Simulation summary

Calculations on Ra$_{3}$Sr$_{3}$Sb$_{2}$N$_{2}$ (space group P6$_{3}$/mmc, no. 194) with r2SCAN+rVV10 yield a rigidity modulus of 32 GPa and an E-modulus of 77 GPa.
With DFT-r2SCAN, we obtain for Bi2MgO4 (space group C2/m) a rigidity modulus of 35 GPa and an E-modulus of 87 GPa.
With r2SCAN+rVV10, we obtain for Tl$_{2}$BiSbTe$_{4}$ (space group P2/m, no. 10) a rigidity modulus of 21 GPa and an E-modulus of 53 GPa.
With r2SCAN+rVV10, we obtain for Ti$_{4}$Ni$_{2}$As$_{3}$ (space group P2$_{1}$/m, no. 11) a rigidity modulus of 77 GPa and an E-modulus of 201 GPa.
Calculations on MgGa$_{2}$GeN$_{4}$ (space group I-42m, no. 121) with r2SCAN+rVV10 yield a rigidity modulus of 100 GPa and an E-modulus of 254 GPa.
With DFT-r2SCAN, we obtain for AuCu3-type LuPd$_{3}$ a rigidity modulus of 56 GPa and an E-modulus of 149 GPa.
With DFT-r2SCAN, we obtain for half-Heusler ScNiSb a rigidity modulus of 74 GPa and an E-modulus of 183 GPa.
Calculations on Sc$_{3}$ZrO (space group P4/mmm, no. 123) with DFT-r2SCAN yield a rigidity modulus of 37 GPa and an E-modulus of 98 GPa.
With r2SCAN+U+rVV10, we obtain for Ba$_{2}$S$_{3}$ (space group I4$_{1}$md, no. 109) a rigidity modulus of 18 GPa and an E-modulus of 46 GPa.
Calculations on ZrGeO$_{3}$ (space group R-3, no. 148) with r2SCAN+U+rVV10 yield a rigidity modulus of 25 GPa and an E-modulus of 63 GPa.
Calculations on Ag$_{2}$HgSiTeSe$_{3}$ (space group Cm, no. 8) with r2SCAN+rVV10 yield a rigidity modulus of 13 GPa and an E-modulus of 34 GPa.
With DFT-r2SCAN, we obtain for Zr$_{2}$Se$_{3}$ (space group C2/m, no. 12) a rigidity modulus of 42 GPa and an E-modulus of 106 GPa.